- clean InSb(110), neutral Te atom on Sb's site, 1.80 nm² cell: RPBE//r²SCAN+rVV10 (remark: r2SCAN+rVV10 missed its lab check; may include the trapping of the dopant's carrier) surface segregation energy referenced to layer 6, negative if favored -0.33 eV, segregation energy from the sixth atomic layer to the second atomic layer, negative if favourable -0.05 eV, E$_{seg}$ (layer 6 → layer 3), negative if favorable 0.05 eV, E$_{seg}$, 6th → 4th layer (negative if favorable) 0.03 eV
- α-cristobalite SiO$_2$(101) surface with 4.9 single silanol groups per nm², band of the O-H stretch of hydrogen-bonded OH bonded to Si (one mode per cell) at the reacting site after the step Zr-O-H* + HfCl4 → Zr-O-HfCl3* + HCl (earlier: ZrCl4 binds at O-H and loses Cl as HCl, then H2O replaces the grafted group's Cl with OH, releasing HCl (three times)), 1.6 nm² cell: r²SCAN+rVV10 (remark: such values missed their lab check in r2SCAN+rVV10; the product may have lower forms) harm. freq. 3546 cm⁻¹, harmonic wavenumber with deuterium substituted for hydrogen 2587 cm⁻¹
- 4H-SiC (P63mc), vanadium (V, which isn't a vacancy) on Si's site next to interstitial C, 4H polytype, charge 0, spin 1/2, on the quasi-cubic site of Si, about Cs symmetry, nucleus: C with 1 C at 1.34 Å, 2 Si at 1.85 Å and 1 V at 2.04 Å, 2.04 Å from the atom with the most spin: DD-PBE0 on HSE06 geometries ¹³C isotropic hyperfine parameter a$_{iso}$ -18.8 MHz, anisotropic ¹³C HFC A$_{aniso}$ (A∥ = A$_{iso}$ + 2A_aniso) 8.08 MHz, Voronoi spin population of the atom 0.043 electrons
- distorted form of the adsorbate-free c-TaN(100) surface, O atom (bonded to H and C, and to Ta of the surface) of intact adsorbed EtCOOH, coverage 0.65 per nm²: PBEsol ΔSCF on r²SCAN+rVV10 geometries (remark: its lab check passed, but had no case like this; the thin slab distorts; the surface is metastable, as it has a lower form; the slab is probably too thin, so it may be 0.4 eV off; at best metastable, as a reacted form is lower) E$_B$(O 1s) (E$_F$ = 0, calibrated to one experimental line) 533.65 eV
- β-Si$_3$N$_4$(0001) functionalized with NH$_2$ at 6.0/nm² and NH at 6.0/nm², band of the scissor of NH2 bonded to Si (4 modes per cell) at the reacting site after the step Ru(dmbd)(CO)3 → Ru(dmbd)(CO)2* + CO (dmbd = 2,3-dimethylbutadiene), 1.5 nm² cell: r²SCAN+rVV10 (remark: such values missed their lab check in r2SCAN+rVV10; the product may have lower forms) lower end of the band's harmonic frequency range 1524 cm⁻¹, harmonic wavenumber of the highest mode in the band 1566 cm⁻¹
- amorphous oxide of In and Zn in the atomic ratio 5:1, In atom (bonded to 6 O; 3.54 Å from the defect) at an O vacancy holding one H (charge +1; as H on metal; the missing O was bonded to 4 In; nearest metals In at 2.1 Å, In at 2.2 Å, In at 2.2 Å, In at 2.4 Å and In at 3.8 Å): LAK on r²SCAN geometries (remark: such values missed their lab check, which had only other elements; a learned potential made the glass; includes a lasting rearrangement of the glass; the sign means little, as η is near 1) nuclear quadrupole interaction constant C_Q(¹¹⁵In) -89 MHz
- amorphous In-Ga-Zn oxide (In:Ga:Zn = 10:1:1), O atom (bonded to 3 In; 2.77 Å from the defect) at two interstitial H from a split H2 (charge 0; as one H on metal and a hydroxyl; the metals nearest to either H are In at 1.9 Å, In at 2.0 Å, In at 2.5 Å, In at 2.6 Å and In at 2.7 Å): DFT-r2SCAN (remark: not checked against measurements; a learned potential made the glass; with the core hole its sign may differ) initial-state chemical shift of the O 1s binding energy from its mean in the defect-free film -0.30 eV, initial-state contribution to the O 1s binding energy shift, referenced to the same atom with no defect present 0.17 eV
- Si(111) surface with all other sites capped by H, band of the antisymmetric Si-H stretch of SiH2 bonded to two Si (one mode per cell) at the reacting site after the step Si2H6(g) → Si2H5* + H* (at two neighbouring top atoms (bare Si and bare Si)), 1.2 nm² cell: rev-vdW-DF2 (remark: the product may have lower forms) harm. freq. 2114 cm⁻¹